DFT results

formula & case & method & remark & result \\
\hline
α-cristobalite SiO$_2$(101) surface with 4.9 single silanol groups per nm² & band of the O-H stretch of weakly hydrogen-bonded OH bonded to Si (the higher in wavenumber of 2 such; 2 modes per cell) at the reacting site before the step O-SiMe3* + ZrCl4 → O-ZrCl3* + SiMe3Cl (earlier: SiMe3(NMe2) binds at O-H and loses NMe2 as HNMe2), 1.6 nm² cell & PBEsol & not checked against measurements; rough, from few k-points & sum of the two in-plane components of the infrared intensity per cell 880 km/mol \\
β-Si$_3$N$_4$(0001) with surface densities of 6.0 nm⁻² for NH$_2$ and 6.0 nm⁻² for NH & band of the rock of NH2 bonded to Si (5 modes per cell) at the reacting site before the step Ru(dmbd)(CO)3 → Ru(dmbd)(CO)2* + CO (dmbd = 2,3-dimethylbutadiene), 1.5 nm² cell & PBEsol & not checked against measurements & IR intensity per cell with the field normal to the surface 4.0 km/mol \\
(2×1)-reconstructed Si(100) surface with each dimer capped by one NH$_2$ and one H and all NH$_2$ on the same side of the row & band of the antisymmetric N-H stretch of NH2 bonded to Si (4 modes per cell) at the reacting site before the step N-H* + MoO2Cl2 → N-MoO2Cl* + HCl, 1.2 nm² cell & rev-vdW-DF2 & not checked against measurements & IR intensity per cell with the field normal to the surface 3.5 km/mol \\